Simulation summary

| Crystal | Case | Theory | Remark | QCC C_Q for In-115 [MHz] |
|---|---|---|---|---|
| amorphous In-Ga-Zn-O (In:Ga:Zn = 2:3:1) | In atom (bonded to 6 O; to 5 O without the defect; 3.54 Å from the defect) at an O vacancy holding one H (charge +1; as H on metal; the missing O was bonded to 2 In, 1 Ga and 1 Zn; nearest metals Ga at 1.8 Å, In at 2.1 Å, Zn at 2.5 Å, In at 2.5 Å and In at 3.6 Å) | LAK on r²SCAN geometries | such values missed their lab check, which had only other elements; a learned potential made the glass | 362 |